## zincblende boron monoarsenide, K_{i} migration, q=+1
RPA+ on HSE06's orbitals results
remark: this method missed its lab check
migration energy barrier for 3D percolation: 1.32 eV

## WRu3 (P-6m2), neutral tungsten vacancy, W-rich
r2SCAN results
formation energy E_f: 2.11 eV

## PdAu2F8 (P21/c), (0 1 0) surface plane, F-terminated, with Au beneath, from the bulk band edges
r2SCAN results
EA: 7.22 eV

## Er3CuSnS7 (P63), Sn on Er's site
r2SCAN with HSE06 band edges results
number of unpaired non-4f electrons (q = +1): 0.00
number of unpaired non-4f electrons (q = 0): 1
number of unpaired non-4f electrons (q = -1): 0.00

## ScIr3Si7 (R-3c), (10-11) surface, ending in Si over Si, IrSi and Si
r2SCAN results
E_vac − EF: 4.63 eV

## YBO2Se (Cmc21), F on O's site, site 4a at 0 0.12 0.52, in the growth that favours it most
r2SCAN with HSE06 band edges results
defect formation enthalpy with the Fermi energy at midgap: 1.60 eV

## K3Ta2S11 (C2/c), (1 0 0) surface plane, K-terminated, with S and S beneath
r2SCAN+rVV10 results
mean in-plane tensile surface stress: 0.1 N/m

## HfO2 (Pca21), Mg on Hf's site next to Si on Hf's site
HSE06 results
total magnetic moment in charge state -2: 0 μ_B
total magnetic moment in charge state -3: 1 μ_B

## AgMgVO4 (Pnma), hydrogen interstitial defect, in equilibrium with the phases into which the crystal would decompose
r2SCAN with HSE06 band edges results
defect formation enthalpy with the Fermi energy at midgap: 1.44 eV

## AgInAl4Se8 (C2), (0 0 1) surface plane, AlSe-terminated, with Se beneath, from the bulk band edges
HSE06 results
E_vac − E_VBM: 6.02 eV

## L12 titanium trialuminide, (1 1 0) surface plane, terminated by a half-occupied layer of TiAl, with 2 Al beneath
r2SCAN results
mean in-plane tensile surface stress: 2.4 N/m

## zincblende gallium monoarsenide (F-43m), silicon atom occupying an arsenic lattice site complexed with a silicon atom occupying an arsenic lattice site
HSE06 results
remark: shallow levels aren't counted
highest stable charge state: 0 e
q_min (most negative stable charge): -2 e

## CuMnCr4Se8 (F-43m), (1 0 0) surface plane, Cu-terminated, with 2 Se beneath and, on the other side, terminated by 2 Se, with Cr2Se2 beneath
r2SCAN results
γ_avg: 0.57 J/m^2
tensile surface stress averaged over both faces and all in-plane directions: 0.4 N/m

## Zn0.9Cd0.1SnAs2 (I-42d), configurationally random alloy
r2SCAN+rVV10 results
mean atomic volume: 25.3 Å³ per atom

## SrB2S4 (P21/c), lithium atom occupying a strontium lattice site, in the growth that favours it most
r2SCAN with HSE06 band edges results
remark: further charges may be stable
formation energy at the VBM for charge state 0: 1.11 eV
formation energy at the VBM for charge state -1: 1.64 eV

## stannous metaphosphate (P21/c), (1 1 0) surface plane, O-terminated, with O, P, 3 O, PO, SnO, PO and P beneath
r2SCAN+rVV10 results
outward relaxation of surface O atoms relative to the slab center: -0.15 Å

## NiCu (P63/mmc), (10-11) surface, ending in Ni over Cu and, on the other side, ending in Cu over Ni
r2SCAN results
γ_avg: 2.04 J/m^2
tensile surface stress averaged over both faces and all in-plane directions: 1.7 N/m

## fluorite-type calcium difluoride (Fm-3m), Cu_{i} migration, q=+1
HSE06 results
migration energy (Em) for three-dimensional transport: 1.51 eV

## Bi7O5F11 (C2), neutral O vacancy, site 4c at 0.11 0.73 0.95, O-rich
r2SCAN results
formation energy E_f: 3.78 eV

## Sc3GaO6 (R-3), oxygen vacancy, site 18f at 0.03 0.21 0.4
r2SCAN with HSE06 band edges results
remark: further charges may be stable
number of unpaired electrons in the +2 charge state: 0.00
number of unpaired electrons in the +1 charge state: 1
number of unpaired electrons in the 0 charge state: 0.00

## La2Pd2Bi (P4/mbm), (100) surface, ending in half a plane of Bi over Pd
r2SCAN+rVV10 results
outward relaxation of surface Bi atoms relative to the slab center: -0.27 Å

## PdTi2S6 (P-1)
r2SCAN+rVV10 results
layer height h from lowest to highest nucleus: 3.49 Å
interlayer d-spacing of the bulk: 5.55 Å
closest interlayer contact distance: 3.18 Å

## zincblende zinc monoselenide, indium atom occupying a zinc lattice site complexed with the selenium vacancy
r2SCAN results
metastable ε(+3/+2) − Ev: -0.04 eV
metastable ε(+2/+1) − Ev: -0.10 eV
metastable ε(+1/0) − Ev: 1.69 eV
metastable acceptor ionization energy (0/-1): 1.53 eV

## elemental silicon-I, cobalt interstitial defect
r2SCAN with HSE06 band edges results
zero-phonon line for hole capture in charge state 0: 0.80 eV
Franck-Condon shift dFC for capture of a hole by a center of charge 0: 0.06 eV
free-to-bound emission peak (radiative hole capture, initial q = 0): 0.74 eV
spectral width of the emission at T = 300 K (h⁺ capture, initial q = 0): 0.13 eV